Computed values

- a shorted capacitor of wurtzite Al0.86B0.14N (0001) between W(111) electrodes, 8 cation planes thick, ordered alloy with zigzag chains of the rarer cation, bcc W strained to fit the film, abrupt single-domain model: RPBE on r2SCAN+rVV10 geometries (remark: not checked against measurements) electric field across the film thickness (negative when opposing the polarisation) -3.7 MV/cm
- NH₂/NH-terminated β-Si₃N₄(0001) (6.0 NH₂ nm⁻², 6.0 NH nm⁻²), reaction N-AlCl2* + NH3 + NH3 → N-AlCl(NH2)* + NH3·HCl (co-reactant's ligand exchange; following N-H* + AlCl3 → N-AlCl2* + HCl; the grafted Al is bonded to one N and two NH2 of the surface), in-plane supercell area 1.50 nm²: rev-vdW-DF2//r2SCAN+rVV10 (remark: not checked against measurements) pre-reaction co-adsorption energy of both molecules, negative for binding -0.71 eV
- intermediate in the aqueous cleavage of the Ge-H bond of GeH3-H by NH2O⁻, 3 further explicit waters, etchant at 1 mol/L, direct path with no adduct; at this point: with the bond broken and a new group on the center: B3LYP-D4/C-PCM Ge–H distance to the leaving group 5.578 Å, Ge-O bond length (entering group) 1.858 Å, bond angle between the newly attached and departing groups 21 °
- amorphous gallium-zinc oxide (2:1 Ga:Zn), O atom (bonded to 2 Ga and 1 Zn; 2.87 Å from the defect) at an O vacancy with one H 2.8 Å away (charge -1; as H on metal; the missing O was bonded to 2 Ga and 1 Zn; the metals nearest to the vacant site are Ga at 1.5 Å, Ga at 1.5 Å, Zn at 2.6 Å, Ga at 3.5 Å and Zn at 3.5 Å): DFT (r2SCAN) (remark: such values missed their lab check; a learned potential made the glass; metals trap two of the electrons) ¹⁷O C_Q 4.96 MHz, asymmetry parameter η of the electric field gradient tensor 0.30
- OH-terminated m-HfO₂(-111) (terminal OH: 2.3 nm⁻², bridging OH: 2.3 nm⁻²), Cl atom (bonded to Hf of the surface; accepting an H bond from O) of reacted SiMe2Cl2 (split into C2H6ClSi (on Hf and O) and Cl (on Hf)), adsorbed at a surface density of 0.76 × 10¹⁴ per cm²: HSE06 ΔSCF on r2SCAN+rVV10 geometries (remark: its lab check passed, but had no case like this; other products may be lower) Cl 2p3/2 binding energy (referenced to the vacuum level of the adsorbate-free surface, calibrated to one measured line) 202.90 eV
- Ru(0001)-(1×1)-H with H in all fcc hollows, N atom (bonded to 2 C and Si; N-C 1.46 to 1.47 Å, N-Si 1.72 Å) of intact adsorbed SiH2(NEt2)2, adsorbed at a surface density of 0.63 × 10¹⁴ per cm²: RPBE ΔSCF on r2SCAN+rVV10 geometries (remark: not checked against measurements; at best metastable, as a reacted form is lower) core-level N 1s binding-energy shift (relative to N bonded to 2 C and Si in gaseous SiH2(NEt2)2, after adding the adsorbate-free surface's work function) -0.58 eV
- polar orthorhombic (Pca21) Hf0.5Zr0.5O2 with N on 3.12% of the anion sites and F on 3.12% of the anion sites, stress-free, one quasi-random Hf16Zr16O60N2F2 cell, uniform polarization reversal with oxygen crossing the cation planes, through Pbcm: DFT (r2SCAN) (remark: not checked against measurements) energy barrier to polarisation reversal, ΔEb 161.4 meV per formula unit, ΔE between final and initial polarization states, E_final − E_initial, with dopants kept on their original sites 11.2 meV per formula unit, spontaneous polarisation along c, taken as half the switched charge 67.4 μC/cm²
- α-quartz SiO2 (P3221), S on O's site next to Sn on Si's site, net spin 0 μB at charge +2 and 1 μB at charge +1, in a metastable form at charge +2: DFT (r2SCAN) (remark: it has rearranged away from the named sites; one charge is never the lowest (negative U); one charge would lose its carrier to a band; one vibration describes it poorly; such values missed their lab check) effective mode energy in charge state +2, one-dimensional +2/+1 configuration coordinate 26 meV, Huang–Rhys factor for lattice relaxation after the charge-state change +2 → +1, evaluated in charge state +1 160, effective mode energy in charge state +1, one-dimensional +2/+1 configuration coordinate 19 meV, PL band width W(0 K) for electron capture by the +2 state 0.51 eV